Simulation summary

DFT (r2SCAN) run on amorphous InGaZnO4 quenched at 3 K/ps, In atom (neighbours O at 2.16, 2.20, 2.22, 2.23, 2.39 and 2.42 Å; nearest metal Ga at 3.15 Å; 2.05 Å from the defect) at an O vacancy (charge +1; the missing O was bonded to 1 In, 1 Ga and 1 Zn; nearest metals Ga at 1.9 Å, In at 2.1 Å, Zn at 2.2 Å, Ga at 3.6 Å and Ga at 3.7 Å) (remark: not checked against measurements; a learned potential made the glass; this method's Ga and In couplings were 30 to 70% too small in two measured radicals; the isotropic part lacks core polarization; this form is never the stable one in HSE06) finished: isotropic hyperfine constant A_iso of ¹¹⁵In = 272 MHz, ¹¹⁵In HFCC (smallest-magnitude principal component) = 261 MHz, ¹¹⁵In HFCC (intermediate-magnitude principal component) = 262 MHz, ¹¹⁵In HFCC (largest-magnitude principal component) = 292 MHz
rev-vdW-DF2 run on bilayer of WSSe (S-W-Se from the bottom) on MoSe2 midway between AbA BaB and AbA CbC stacking, stacking sequence read from the bottom up, capital letters denote anions, lattice-matched by strain (remark: not checked against measurements; sensitive to the choice of valence shells) finished: total energy referenced to the AbA BaB-stacked structure = 22.32 meV per unit cell, perpendicular distance between facing atomic planes of neighbouring layers = 3.230 Å
transition-state theory on optB88-vdW//r²SCAN+rVV10 run on clean W(110), MoOF4 adsorbed on a full inhibitor layer of (dimethylamino)trimethylsilane (bound by SiMe3(NMe2) → SiC5H14N* + ½ H2; 2.0 per nm²), less one molecule per cell,, simulation cell cross-section 1.48 nm² (remark: not checked against measurements; with estimated vibrations) finished: Arrhenius E_des for intact molecular desorption at 400 °C = 4.16 eV, log10 of the first-order rate constant for molecular desorption in s⁻¹ at 250 °C = -21.6, log10 of the first-order rate constant for molecular desorption in s⁻¹ at 400 °C = -12.6, log10 of the first-order rate constant for molecular desorption in s⁻¹ at 550 °C = -7.0
RPBE + dilute-defect thermodynamics run on Al2Lu in Fd-3m, #227, missing Al atom (remark: not checked against measurements) finished: effective E_f of the defect in stoichiometric material at low T = 1.48 eV
B2GP-PLYP-D3(BJ)//ωB97X-D3(BJ) run on gas-phase InCl2⁺ production via e⁻ + InCl2(NiPr2) → InCl2⁺ + NiPr2 + 2e⁻ (remark: not checked against measurements) finished: thermochemical threshold at 0 K = 10.64 eV
r²SCAN with HSE06 band edges run on zinc-blende GeSi in F-43m, Li on Ge's site, with the pure elements as reservoirs (remark: not converged with the cell's size; not checked against measurements) finished: formation energy with the Fermi level at midgap = 2.97 eV, most stable charge state with the Fermi level at midgap = -1 e
DFT (r2SCAN) run on beta-silicon nitride, substitutional Rh on the Si site finished: closest rhodium–nitrogen distance, charge state +1 = 1.82 Å, distance of the Rh atom from the lattice site, charge +1 = 0.25 Å, closest rhodium–nitrogen distance, charge state 0 = 1.86 Å, distance of the Rh atom from the lattice site, charge 0 = 0.32 Å, closest rhodium–nitrogen distance, charge state -1 = 1.93 Å, distance of the Rh atom from the lattice site, charge -1 = 0.30 Å
ωB97M-V/C-PCM//B3LYP-D4 run on aqueous cleavage of the Si-H bond of Si(OSiH3)3-H (a cluster model of silicon's native oxide) by water (helped by NH3), 3 additional explicit water molecules, 1 M etchant, associative mechanism (remark: this method missed its lab check; the change with temperature is unreliable) finished: log10 of the Eyring rate constant per bond (s⁻¹) at 80 °C and 1 M etchant = -1.8
r²SCAN+rVV10 on rescaled r²SCAN geometries run on Ni2Si (dinickel silicide) in Pnma, #62, interstitial O, in equilibrium with O2 at 1 bar, compound phases excluded (remark: not checked against measurements) finished: log₁₀ solubility of O (O/host atomic ratio) at 100 °C = -4.8, log₁₀ solubility of O (O/host atomic ratio) at 400 °C = -4.8, log₁₀ solubility of O (O/host atomic ratio) at 800 °C = -4.7
DFT (r2SCAN) run on CdTe (cadmium telluride) in F-43m, #216, slip by 1/2[1-10] on the (111) plane, on the shuffle plane, 3% out-of-plane compression, constant-stress work term included finished: Burgers vector magnitude of the slip = 4.637 Å
r²SCAN+rVV10 run on fluorinated β-Ga2O3(010) with 11.6 F/nm², ligand transfer F* + HCl → Cl* + HF, which hands Cl to a top Ga atom (originally bonded to 3 F and 2 O), 1.37 nm^2 surface supercell (remark: the saddle covers only a later part of the step; the saddle may be that of another motion; the surface is metastable, as it has a lower form) finished: ZPE(TS) − ZPE(IS), with IS the start of the reaction path = 0.02 eV, ZPE correction to ETS (referenced to separated reactants) = 0.12 eV
r²SCAN-D4/SMD//B3LYP-D4 with no outer waters and a literature proton hydration energy run on aqueous-phase deprotonation reaction [Fe(NO3)(H2O)5]²⁺ → [Fe(NO3)(OH)(H2O)4]⁺ + H⁺, ligand, in any protonation state: nitrate (remark: the same calculation in ωB97M-V/SMD missed its lab check; the method's mean absolute error on like measurements is 4.0 log units; a structure keeps a stray imaginary mode) finished: acidity constant pK_a at 25 °C = -4.0
r²SCAN+rVV10 run on a-SiO2 with 4.1 OH/nm², etch step (*O)2SiF2 + HF(g) → (*O)SiF3 + *OH (HF breaking the Si-O back bond, with a neighbouring group of the surface as the proton's relay; once the site has reacted with 1 HF), site with one Si atom initially bonded to two F (1.57, 1.57 Å) and two O (1.61, 1.61 Å), 1.45 nm² surface cell (remark: this method missed its lab check on barriers; a higher saddle may lie on the way; one patch of a glass that a learned potential made; one site of one small amorphous model; the surface is metastable, as it has a lower form) finished: energy barrier from the adsorbed state = 1.75 eV, energy of the TS referenced to the separated reactants = 0.95 eV, transition-state energy relative to the final state, ETS − EFS = 1.58 eV
PBEsol on rescaled r²SCAN geometries run on Ti2N (dititanium nitride) in P42/mnm, #136, H diffusing interstitially (remark: not checked against measurements) finished: classical migration barrier in the [001] direction (no zero-point correction) = 0.07 eV, diffusion barrier along [001] with r2SCAN zero-point correction = 0.01 eV
BEEF-vdW on rescaled rev-vdW-DF2 geometries run on Si in place of one Ti atom 2.8 Å below the Si/Ti-terminated C54-TiSi2(131) surface, shortest axis a, longest axis c, silicon relaxes out of the lattice site (remark: the same calculation in rev-vdW-DF2 missed its lab check on pure metals; metastable, as a structure with a displaced host atom lies lower) finished: E_sub (Si replacing Ti, solid Si and Ti as references) = 3.74 eV, segregation energy E_seg with respect to the same type of site at a depth of 4.6 Å (negative if this site is favoured) = -0.11 eV
optB88-vdW//rev-vdW-DF2 run on the reaction Al(CH3)2Cl2* → Al(CH3)2Cl* + Cl* on Al/Co-terminated CoAl(110) (remark: this method puts whole depositions too far uphill; a bond is so stretched that an adsorbate may be little more than its pieces; a pose with a barely broken bond is lower) finished: reaction energy at infinite separation of the adsorbed species = 0.08 eV
r²SCAN-D4//ωB97X-D3(BJ) run on gas-phase dissociative ionization e⁻ + Pt(CO)2(CNMe) → Pt(CO)2 + CNMe⁺ + 2 e⁻, CNMe: methyl isocyanide (remark: not checked against measurements) finished: thermochemical threshold at 0 K = 12.48 eV
harmonic transition-state theory on r²SCAN+rVV10//rev-vdW-DF2 run on IrH(PF3)2(ads) → Ir(PF3)2(ads) + H(ads) on Si-terminated IrSi(011) (axes b < a < c) (remark: the same calculation in rev-vdW-DF2 missed its lab check on barriers) finished: lg(k_fwd/s⁻¹) at 200 °C = 7.5, lg(k_fwd/s⁻¹) at 300 °C = 8.5, lg(k_fwd/s⁻¹) at 400 °C = 9.2, log10(k_rev/s⁻¹) at 300 °C, per site at unit coverages = 8.0
r²SCAN+rVV10 run on dicobalt hexacarbonyl tert-butylacetylene adsorbed on bare Si(100), with buckled dimers (p(2×2)), not dissociated, surface concentration 0.42E14 cm-2 (remark: partly dissociated, with a bond stretched by over 18%) finished: distortion energy of the surface on adsorption = 0.96 eV, adsorbate preparation energy = 5.79 eV, adsorbate-surface interaction energy E_int at the adsorbed geometry = -9.20 eV, adsorption energy contribution from nonlocal vdW correlation = -0.76 eV
PBE0-D3(BJ)//ωB97X-D3(BJ) run on the gas-phase ion-pair formation e⁻ + Ir(C5Me5)(CO)2 → Ir(CO)2⁻ + C5Me5⁺ + e⁻ (remark: not checked against measurements) finished: thermochemical threshold at 0 K = 8.80 eV
r²SCAN-D4//ωB97X-D3(BJ) run on the gas-phase dissociative ionization e⁻ + InBr3(py) → InBr2(py)⁺ + Br + 2 e⁻, py: pyridine (remark: not checked against measurements) finished: thermochemical threshold at 0 K = 9.85 eV
RPBE on r²SCAN geometries run on NbN in P-6m2, Nb migration by the vacancy mechanism, self-diffusion, rich limits set by the pure elements or spontaneous vacancies, ignoring other compounds (remark: the same calculation in r2SCAN missed its lab check; diffusion in real samples may be far faster) finished: Nb-rich activation energy for diffusion via equilibrium vacancies = 6.05 eV, N-rich activation energy for diffusion via equilibrium vacancies = 4.14 eV
r²SCAN+rVV10 run on SiMe3Cl adsorbed on fluorinated bixbyite Y2O3(111), with 3.1 bridging F per nm², not dissociated, surface concentration 0.52E14 cm-2 (remark: at best metastable, as a reacted form is lower in r2SCAN+rVV10) finished: shortest Cl(adsorbate)-Y(surface) bond length = 3.12 Å, largest change in d(Si–Cl) from the free to the adsorbed molecule = 0.066 Å, largest change in d(Si–C) from the free to the adsorbed molecule = -0.010 Å
a collision-limit estimate on r²SCAN-D4//PBE0-D3(BJ) run on the gas-phase reaction Ir(acac)(C4H6) → Ir(C4H6) + acac, C4H6: butadiene, acac: acetylacetonato (remark: not checked against measurements) finished: log₁₀ of the upper-bound high-pressure-limit rate coefficient in s⁻¹ at 200 °C = -33.2, log₁₀ of the upper-bound high-pressure-limit rate coefficient in s⁻¹ at 300 °C = -23.6, log₁₀ of the upper-bound high-pressure-limit rate coefficient in s⁻¹ at 400 °C = -17.0